r²SCAN gives wurtzite AlN with Zn on 16.7% of the cation sites and Si on 16.7% of the cation sites ((0001) film at -2% biaxial strain, one quasi-random Al32Zn8Si8N48 cell) (remark: the same calculation in r2SCAN+rVV10 missed its lab check) a piezoelectric coupling coefficient kt^2 of 1.9 %.

r2SCAN+rVV10 predicts that Lu-doped wurtzite AlN with Lu on 33.3% of cation sites ((0001) film at +1% biaxial strain, one quasi-random Al32Lu16N48 cell) (remark: this method missed its lab check) has a piezoelectric coupling coefficient kt^2 of 19.8 %.

PBEsol gives wurtzite-type ZnO with sodium substituted on 4.17% and yttrium on 4.17% of the cation sites (stress-free, one quasi-random Zn44Na2Y2O48 cell) (remark: not checked against measurements) a piezoelectric coupling coefficient kt^2 of 10.6 %.

r²SCAN predicts that w-GaN:Sc with Sc at 33.3% of cation sites, located in every other (0001) cation plane (stress-free, Ga32Sc16N48 cell) (remark: not checked against measurements) has a piezoelectric coupling coefficient kt^2 of 5.0 %.